First-principles data

W(110) with a (2×1) half-layer of O in threefold hollows, band of the antisymmetric N-C stretch of CH3 bonded to N (mixed with the rock of CH3 bonded to N; one mode per cell) at the reacting site after the step SiMe3(NMe2) → SiMe3* + NMe2*, 1.1 nm² supercell | GGA-PBEsol (remark: not checked against measurements; the product may have lower forms) | integrated IR absorption intensity per cell, polarised along the surface normal 0.3 km/mol
CHCHCCO* → CHCHC* + CO* on Ir(100) | harmonic transition-state theory on optB88-vdW//rev-vdW-DF2 (remark: the same calculation in rev-vdW-DF2 missed its lab check on barriers) | log10 of the rate constant of the forward reaction in s⁻¹ at 200 °C 9.0 | log10 of the rate constant of the forward reaction in s⁻¹ at 300 °C 9.8 | log10 of the rate constant of the forward reaction in s⁻¹ at 400 °C 10.3 | log10(k_rev/s⁻¹) at 300 °C, per site at unit coverages 2.9
Pca2₁ ZrO2 with 6.25% Y on cation sites and 3.12% H on anion sites, zero stress, one Zr30Y2O62H2 special quasirandom structure (SQS) | HSE06 (remark: not checked against measurements) | theoretical bandgap energy (counting any defect levels) 5.50 eV
In vacancy in the interface region of HfO2 on In-terminated InAs(001), 6.7 Å into the InAs from interface 2, the lower cation-terminated (001) face of InAs against HfO2, at a site bonded to 4 As | TASK (remark: one site in one model; the defect moves or rebonds away from this site; the same calculation in HSE06 missed its lab check) | ε(+1/-3) − E_VBM, InAs 0.47 eV
zinc-blende GaAs [F-43m], Zn on Ga's site next to a vacancy of As, charge +1, spin 1/2, about Cs symmetry, nucleus: As with 4 Ga at 2.45 to 2.46 Å, 6.19 Å from the atom with the most spin | r2SCAN on HSE06 geometries (remark: this charge is never the stable one) | spin density integrated over the atom's Voronoi cell 0.013 electrons
amorphous Ga-Zn-O with Ga:Zn = 1:2, O atom (bonded to 1 Ga and 3 Zn; 3.49 Å from the defect) at interstitial H (charge +1; as a hydroxyl; nearest metals Zn at 2.4 Å, Zn at 2.5 Å, Zn at 2.6 Å, Zn at 3.2 Å and Zn at 3.2 Å) | r²SCAN (remark: such values missed their lab check; a learned potential made the glass) | nuclear quadrupole coupling constant C_Q of ¹⁷O 3.06 MHz | quadrupolar asymmetry parameter ηQ 0.49
atomic H adsorbed on Si-terminated IrSi(011) (axes b < a < c) precovered with 2.5 Cl per nm², 1.57 nm² surface supercell | rev-vdW-DF2 (remark: this method missed its lab check on clean surfaces) | ΔE_form, H2(g) reference -0.46 eV | change in adsorption energy relative to the clean surface (positive = weaker binding) -0.10 eV
monoclinic HfO2 [P2_1/c], defect pair of Al on the Hf site and an O-site vacancy, O site with Hf coordination number 3 and average bond distance 2.08 Å, supercell moment 1 μB for charge 0, 0 μB for charge -1, metastable atomic arrangement for charge -1 | r²SCAN (remark: the host also self-traps holes; such barriers missed their lab check, and real ones can be far lower) | classical activation energy for hole capture at charge -1, from the CC diagram 2.05 eV
hydroxylated (0001) surface of α-quartz SiO2 with 9.7 geminal Si-OH groups per nm², etch step (*O)SiF3 + HCl(g) + H2O(g) → *OH + H2O(g) + SiClF3(g) (HCl breaking the last Si-O back bond, with H2O as the proton's relay; once the site has reacted with 1 HF), 1.44 nm² supercell | transition-state theory on RPBE//r2SCAN+rVV10 (remark: r2SCAN+rVV10 missed its lab check on barriers; a proton is already shared or passed in the adsorbed state) | log10 of the elementary-step rate constant in s⁻¹ from the adsorbed state at T = 25 °C -21.8 | log10 of the elementary-step rate constant in s⁻¹ from the adsorbed state at T = 250 °C -7.4
monoclinic Ga2O3, defect pair of In on the Ga site and S on the O site, charge +1, spin 1/2, on the O site with 3 Ga at a mean 1.91 Å and the Ga site with 6 O at a mean 2.00 Å, about C1 symmetry, nucleus: O with 3 Ga at 1.89 to 2.09 Å, 2.39 Å from the atom with the most spin | r2SCAN on HSE06 geometries (remark: this charge is never the stable one) | spin density integrated over the atom's Voronoi cell 0.342 electrons
loss of one F atom from adsorbed SiClF2 to the Co/Si-terminated CoSi2(110) surface, leaving SiClF* and F* | harmonic transition-state theory on RPBE//rev-vdW-DF2 | log10 of the rate constant of the forward reaction in s⁻¹ at 200 °C 7.7 | log10 of the rate constant of the forward reaction in s⁻¹ at 300 °C 8.6 | log10 of the rate constant of the forward reaction in s⁻¹ at 400 °C 9.2 | log10(k_rev/s⁻¹) at 300 °C, per site at unit coverages 10.9
transfer of one hydrogen atom from N2H4* to the surface, leaving NH2NH*, on Ru(10-15) initially covered with 1.8 Cp rings/nm², 1.69 nm² surface supercell | RPBE//rev-vdW-DF2 (remark: any barrier to entering the layer is left out) | transition-state energy referenced to the vapour-phase reactant 0.02 eV
wurtzite AlN, defect pair of Hf on the Al site and Hf on the Al site, charge 0, spin 1, about Cs symmetry, nucleus: Hf with 5 N at 2.05 to 2.90 Å, part of the defect and with the most spin, mean of 2 alike | HSE06 (remark: the ground state is unsure) | spin density integrated over the atom's Voronoi cell 0.552 electrons | s-orbital spin population in the atom's PAW sphere 0.005 electrons | Np↑ − Np↓ in the atom's PAW sphere 0.018 electrons | d-orbital spin population in the atom's PAW sphere 0.344 electrons
hydroxylated α-Al2O3(0001), with 15.3 bridging OH per nm², reaction O-H* + Sn(iPr)(NMe2)3 → O-Sn(iPr)(NMe2)2* + HNMe2 (first ligand exchange), 1.37 nm² surface cell | HSE06-D3(BJ)//r2SCAN+rVV10 (remark: r2SCAN+rVV10 missed its lab check on barriers; includes a rearrangement after desorption; the saddle may be that of another motion) | overall barrier height including desorption, max(Ej − Ei) over all states i and later states j 0.77 eV
diamond (C), Ir substitutional, charge 0, spin 1/2, about C3v symmetry, nucleus: Ir with 12 C at 1.84 to 2.58 Å, part of the defect and with the most spin | HSE06 | spin density integrated over the atom's Voronoi cell 0.299 electrons | s-orbital spin population in the atom's PAW sphere 0.023 electrons | Np↑ − Np↓ in the atom's PAW sphere 0.042 electrons | d-orbital spin population in the atom's PAW sphere 0.189 electrons | f-projected spin magnetization within the atom's PAW sphere -0.001 electrons
unmodified nickel (111), ordered monolayer of the alkyne C14H26 (R-C≡CH → RCC* + ½ H2, R = dodecyl), coverage 4.81 molecules nm⁻², 1 per surface cell | BEEF-vdW on rev-vdW-DF2 geometries (remark: this kind of calculation missed its lab check; such changes were mostly too negative) | work function difference (coated minus uncoated) -1.30 eV
CH3-precovered (5.2 nm⁻²), Si-terminated NiSi2(111) with adsorbed Ni(CH2CHCH2)2, 1.15 nm² surface supercell | optB88-vdW//rev-vdW-DF2 (remark: the same calculation in rev-vdW-DF2 missed its lab check on clean surfaces) | adsorption energy (negative values indicate binding) -1.73 eV | change in adsorption energy relative to the clean surface (positive = weaker binding) 1.26 eV
clean m-ZrO2(-111), surface O atom (bonded to 2 Zr, and to Ti of the adsorbate; level with the adsorbate-free surface's top heavy atom; one of 2 alike) beside the adsorbed product of the step TiCl3* → TiCl2* + Cl* (earlier: TiCl4 dissociates at its bond to Cl), 0.75 nm⁻² coverage | r2SCAN+rVV10 (remark: the product may have lower forms) | shortest O–Zr bond 2.23 Å | longest O–Zr bond length 2.36 Å | O–Ti bond length to the adsorbate 1.80 Å
wurtzite ZnO, Tc on the Zn site, total spin moment of 2 μB in the +3 charge state and 1 μB in the +2 charge state | r²SCAN (remark: the spin is unsure; from an extrapolated curve; such barriers missed their lab check, and real ones can be far lower) | classical barrier for electron capture at charge state +3 (configuration-coordinate diagram) 0.00 eV | ΔEb for e⁻ capture (Marcus), initial charge state +3 0.00 eV | ΔEb for h⁺ capture (Marcus), initial charge state +2 0.00 eV
low-density a-InGaZnO4 model with ρ = 4.75 g·cm⁻³, H atom (neighbours In at 1.74 Å (which has 4 O); nearest O at 2.63 and 3.11 Å; H at 1.71 Å) at two interstitial H from a split H2 (charge 0; as one H on metal and a hydroxyl; the metals nearest to either H are In at 1.7 Å, Zn at 2.4 Å, Zn at 2.4 Å, In at 2.8 Å and Zn at 3.4 Å) | r²SCAN (remark: such values missed their lab check, which had only other elements; a learned potential made the glass; the structure isn't a minimum in HSE06) | ²H QCC (C_Q) 0.059 MHz | quadrupolar asymmetry parameter ηQ 0.14
amorphous In-Ga-O with In:Ga = 1:2, Ga atom (bonded to 5 O; 3.87 Å from the defect) at an O vacancy with one H 2.3 Å away (charge -1; as H on metal; the missing O was bonded to 1 In and 3 Ga; the metals nearest to the vacant site are Ga at 1.6 Å, Ga at 1.7 Å, Ga at 2.3 Å, In at 2.7 Å and Ga at 3.3 Å) | r²SCAN (remark: not checked against measurements; a learned potential made the glass; metals trap two of the electrons, and in HSE06 such forms are almost never as stable as charge +1; without the cell's charged background, about 0.2 eV higher per unit of positive charge; with the core hole its sign may differ) | initial-state gallium 1s core-electron binding energy minus its mean value in the film without defects -0.43 eV | initial-state contribution to the Ga 1s binding energy shift, referenced to the same atom with no defect present -0.30 eV
EtSH adsorbed on bare β-Si3N4(10-10), adsorbed without dissociation, 0.76/nm² | HSE06-D3//r2SCAN+rVV10 (remark: not checked against measurements) | E_ads (negative for stable adsorption) -1.95 eV
first intermediate in the aqueous cleavage of the Ge-Ge bond of Ge(GeH3)(OH)2-GeH3 (a cluster model of germanium) by OH⁻, 4 further explicit waters, etchant at 1 mol/L, associative path; at this point: adduct | ωB97M-V/SMD//B3LYP-D4 | Wiberg bond order between the central Ge and the leaving Ge 0.91 | intrinsic atomic orbital partial charge on the central germanium atom 0.95 e | intrinsic atomic orbital (IAO) charge of the departing germanium 0.21 e
wurtzite GaN [P63mc], Pd on Ga's site, charge +1, spin 1, about C3v symmetry, nucleus: Ga with 4 N at 1.93 to 1.94 Å, 3.24 Å from the atom with the most spin, mean of 6 alike | PBEsol on HSE06 geometries (remark: the isotropic part lacks core polarization) | A_iso(⁶⁹Ga) -5.32 MHz | ⁶⁹Ga anisotropic hyperfine parameter b (A∥ = a + 2b) 1.63 MHz
2H-MoTe2 [P6_3/mmc], Sn on the Mo site | r2SCAN+rVV10 with HSE06 band edges | maximum stable charge state, q_max 1 e
clean MgO(100), band of the rock of CH3 bonded to N (the 3rd highest in wavenumber of 3 such; 2 modes per cell) at the reacting site after the step SiMe3(NMe2) → SiMe3* + NMe2*, 1.4 nm² supercell | r2SCAN+rVV10 (remark: such values missed their lab check in r2SCAN+rVV10; the product may have lower forms) | harmonic vibrational frequency of the band's lowest mode 1076 cm^-1 | harmonic wavenumber of the highest mode in the band 1097 cm^-1
gaseous B(iPr)3⁺, doublet, cation of: triisopropylborane | ωB97X-D3(BJ) | charge on the B atom from Hirshfeld population analysis (HPA) 0.27 e | least positive Hirshfeld charge on one isopropyl ligand 0.15 e | most positive Hirshfeld charge on one isopropyl ligand 0.42 e | Hirshfeld spin population on the B atom 0.19 | lowest Hirshfeld spin population on one isopropyl ligand 0.10 | highest Hirshfeld spin population on one isopropyl ligand 0.59
the transition state of the gas-phase reaction Mo(MeCp)(CO)(NO) + C6H5OH → MoH(OC6H5)(MeCp)(CO)(NO), singlet path; second reactant: a molecular model of a phenolic hydroxyl; surface modeled: an oxidised carbon mask, or a resist | ωB97X-D3(BJ) | H···O separation in the bond undergoing cleavage 1.36 Å | breaking-bond H-O MBO 0.28 | forming Mo–H bond length 1.76 Å | MBO of the forming Mo–H bond 0.42 | forming Mo–O bond length 2.14 Å | MBO of the forming Mo–O bond 0.44
gas-phase formation of MoO2ClF and SiClF3 from MoO2Cl2 and SiF4 via ligand exchange | ωB97X-D3(BJ) | entropy change from separated reactants to the transition state on the singlet potential energy surface at 298 K and 1 bar -164.3 J/(mol K) | ZPE contribution to ΔH‡ relative to the separated reactants on the singlet surface 2.0 kJ/mol
Ge-I, defect pair of a Sb substitutional and the O interstitial, at the measured lattice, charge +1, C1 symmetry, local vibrational mode: the 2nd highest of 2 | r²SCAN | harmonic ¹⁶O → ¹⁸O isotope shift for the defect O atom -14.0 cm^-1
C on O's site with added H near the interface of amorphous HfO2 on amorphous InGa3Zn2O8, 6.8 Å into the amorphous InGa3Zn2O8 from interface 2 | HSE06 (remark: one site in one model; the defect moves or rebonds away from this site; an unsure charge correction; the passivant doesn't stay bonded at the defect; includes a wider rearrangement of the stack; not checked against measurements) | dissociation energy for release of a free H atom, EF = E_VBM of a-InGa3Zn2O8 5.12 eV | dissociation energy for release of a free H atom, EF at midgap of a-InGa3Zn2O8 3.68 eV
ordered Mg0.125Zn0.875Se [F-43m], Hf on the Mg site, atomically ordered alloy | DD-RSH-CAM | PL FWHM (300 K, hole capture, initial charge +1) 0.30 eV